DFT results

the reaction Mo(PF)F2* → MoF2* + PF* on Mo(110) | RPBE//rev-vdW-DF2 (remark: this method puts whole depositions too far uphill) | ΔrE for separately adsorbed species -0.28 eV
hexafluoroacetylacetone (enol) adsorbed on AlN(0001), with NH2 on three in four of the top Al atoms and NH3 on the rest, coverage 1.00 per nm², reacted: split into C5HO2F6 (unbound) and H (on N), 1 O-H bond opened | HSE06-D3//r2SCAN+rVV10 (remark: not checked against measurements; the slab has an unscreened polarization field; other products may be lower) | reactive adsorption energy relative to the gas-phase molecule (negative = exothermic) -1.22 eV
O_i in a-In-Ga-Zn-O (In:Ga:Zn = 3:1:2), at a site where it rests at charge 0 as a peroxide ion, with O bonded to Ga at 1.92 Å, Zn at 1.98 Å, and O bonded to Ga at 2.02 Å, Ga at 2.09 Å | r2SCAN (remark: a learned potential made the glass; not checked against measurements, and a related check on crystals missed; the RPA puts such levels lower in energy; one site in one model) | (0/−2) CTL below the CBM 0.45 eV
tetragonal P42/nmc Hf0.5Zr0.5O2 with Ce substituting 6.25% of the cations, clamped to the polar phase's (111) plane at +2% biaxial strain, in its own lowest orientation, one quasi-random Hf15Zr15Ce2O64 cell | LDA (remark: the same calculation in r2SCAN+rVV10 missed its lab check; the tetragonal cell is distorted, and is tetragonal only on average) | εr^S (static, mean) 30.2 | out-of-plane static dielectric constant (constant strain, fourfold axis ~55° from the surface normal) 26.2 | ε_min^S (static, smallest principal value) 20.8 | intermediate principal static κ at fixed strain 30.2 | highest principal static relative permittivity at constant strain 39.6
gas-phase dissociation YCl2(SMe) → YCl2 + SMe | r2SCAN-D4//ωB97X-D3(BJ) (remark: not checked against measurements) | BDE at 0 K 3.70 eV
a-In2O3, O atom (bonded to 3 In; 3.12 Å from the defect) at an O vacancy (charge 0; the missing O was bonded to 3 In; nearest metals In at 1.9 Å, In at 2.4 Å, In at 3.1 Å, In at 3.7 Å and In at 3.8 Å) | r2SCAN (remark: such values missed their lab check; a learned potential made the glass; the structure isn't a minimum in HSE06; it may ionize in a larger cell; includes a lasting rearrangement of the glass) | ¹⁷O quadrupole coupling constant (C_Q) 4.36 MHz | quadrupolar asymmetry parameter ηQ 0.42
an isolated pair of neutral Kr and Xe atoms, lowest electronic state found, classical scattering by the repulsive part of the potential, Xe striking Kr at rest, by laboratory energy | scalar-relativistic r2SCAN (remark: this method missed its lab check on noble gases' repulsion below 80 eV) | nuclear contribution to the stopping cross section at 257 eV 738 eV Å² | nuclear contribution to the stopping cross section at 770 eV 1290 eV Å² | nuclear contribution to the stopping cross section at 2567 eV 2280 eV Å² | nuclear contribution to the stopping cross section at 7700 eV 3560 eV Å²
adsorbed CH3CH2CHCH2 on the Si-terminated (011) facet of PtSi (axes chosen so that b < a < c) | r2SCAN+rVV10//rev-vdW-DF2 (remark: the same calculation in rev-vdW-DF2 missed its lab check on binding energies) | harmonic free energy of adsorption at 10 Pa and 200 °C -0.77 eV | harmonic free energy of adsorption at 10 Pa and 300 °C -0.49 eV | harmonic free energy of adsorption at 10 Pa and 400 °C -0.20 eV
HCl/NbSi2(10-12) (Si-terminated) | r2SCAN+rVV10//rev-vdW-DF2 (remark: the same calculation in rev-vdW-DF2 missed its lab check) | adsorbate binding energy (negative = attractive) -0.23 eV
reaction of adsorbed MoF5 with adsorbed Si to form adsorbed MoF4 and adsorbed SiF on the Si-terminated (110) facet of Mo3Si | harmonic transition-state theory on rev-vdW-DF2 (remark: this method missed its lab check on barriers; the path may rise further; only an estimate, as no saddle converged) | log10(kf/s⁻¹) at 200 °C, per site at unit coverages 3.9 | log10(kf/s⁻¹) at 300 °C, per site at unit coverages 5.4 | log10(kf/s⁻¹) at 400 °C, per site at unit coverages 6.5
gaseous MoMeF, name: fluoro(methyl)molybdenum | B2GP-PLYP-D3(BJ)//ωB97X-D3(BJ) (remark: not checked against measurements; a ground state's spin is unsure) | EA (adiabatic) 0.95 eV | negative-ion vertical detachment energy 1.90 eV
gaseous SiH2Et2, name: diethylsilane | CCSD(T)//ωB97X-D3(BJ) (remark: not checked against measurements) | ionization energy without geometry relaxation 10.37 eV | adiabatic IE 9.39 eV